First-principles data

LaFeAs2 (space group Pmma); r²SCAN; states at the Fermi level: 0.34 per eV per atom
BaMgPd2Zn2 (space group P-3m1, trigonal); r²SCAN; states at the Fermi level: 0.44 per eV per atom
Y3Zn (space group Cmcm); r²SCAN; states at the Fermi level: 0.82 per eV per atom
MnAu3Ga (space group Cmcm, orthorhombic); r²SCAN; states at the Fermi level: 0.23 per eV per atom